Simulation summary

r2SCAN+U run on MoCa2O4 (space group Pbca, #61), at 600 K finished: phonon thermal conductivity in the a direction inside one 100 nm grain = 2.9 W/m-K, lattice contribution to the thermal conductivity along b within one grain of size 100 nm = 2.8 W/m-K, phonon thermal conductivity in the c direction inside one 100 nm grain = 2.5 W/m-K